MgPRh2 (Pnma)
functional: r2SCAN
states at the Fermi level: 0.37 per eV per atom

As2SSe2 (P-1)
functional: r²SCAN+rVV10
electron density of states mass: 1.2 m_e
effective density of conduction states at 300 K: 3.2e+19 per cm³
distance to the next conduction band: 0.16 eV
hole mass: 0.99 m_e
hole density of states mass: 1.9 m_e
effective density of valence states at 300 K: 6.8e+19 per cm³

Pd6Sb2Si (P-62m)
functional: r2SCAN
states at the Fermi level per eV per atom of its element (Pd 4d): 0.30
states at the Fermi level per eV per atom of its element (Si 3p): 0.24
states at the Fermi level per eV per atom of its element (Sb 5s): 0.18
states at the Fermi level per eV per atom of its element (Sb 5p): 0.58

Tl2ScInO6 (R3)
functional: r2SCAN
field gradient Vzz (Sc): 0.85 ×10²¹ V/m²
field gradient's asymmetry (Sc): 0.00
quadrupole coupling size (Sc): 4.50 MHz
highest NQR line (Sc): 0.964 MHz
field gradient Vzz (In): 2.03 ×10²¹ V/m²
field gradient's asymmetry (In): 0.00

C2O6PuTl (C2/c)
functional: r2SCAN
net moment: 0.00 μB per atom

BaInSn4 (F-43m)
functional: r2SCAN
reflectance (450 nm): 76 %
reflectance (550 nm): 73 %
reflectance (633 nm): 76 %
reflectance (650 nm): 75 %

VMn3Ir12 (P4/mmm)
functional: r2SCAN
net moment: 0.18 μB per atom

GeNi14V (P4/mmm)
functional: r2SCAN
electrons per atom (filled shells, Ge 4p): 3.2
band centre from the Fermi level (filled shells, Ge 4p): -5.17 eV

BaMg2PtGa (I4mm)
functional: r2SCAN
absorption of a small sphere in water (400 to 700 nm): 25 μm²/μm³
absorption of a small sphere in water (700 to 1350 nm): 5.4 μm²/μm³

CuLaRaS3 (Cmcm)
functional: r²SCAN+rVV10
electron mass (along a): 0.41 m_e
electron mass (along b): 0.74 m_e
electron mass (along c): 0.99 m_e

Cr3Mn2O12 (P21/c)
functional: r²SCAN+U
distance to the next valence band of its spin: 0.00 eV

F8Lu2Ra (C2/m)
functional: r2SCAN
r2SCAN gap without the coupling: 7.41 eV